Computed values

compound & symmetry & functional & net magnetic moment μ [Bohr magnetons per atom] \\
\hline
monoclinic CaMn₃Al₉ & C2/m & DFT (PBE) & 0.0 \\